Computed values

Task: estimate the hybrid DFT (HSE06) result for Mg at an interstitial site in Al7InN8 (space group Cm, no. 8) (atomically ordered alloy) (remark: this charge state isn't settled).
Answer: nearest-neighbour Mg–N distance, charge state +2 1.97 Å and nearest-neighbour Mg–N distance, charge state 0 1.98 Å

Q: What does DD-RSH-CAM give for Mg on the Al site in Al7BN8 (space group Cm, no. 8) (ordered alloy, Wyckoff position 4b, coordinated by 4 N at an average distance of 1.90 Å)?
A: The nearest-neighbour Mg–N distance, charge state +3 is 1.88 Å, the off-center displacement of Mg (charge state +3) is 0.30 Å, the nearest-neighbour Mg–N distance, charge state +2 is 1.91 Å, the off-center displacement of Mg (charge state +2) is 0.27 Å, the nearest-neighbour Mg–N distance, charge state +1 is 1.93 Å and the off-center displacement of Mg (charge state +1) is 0.20 Å.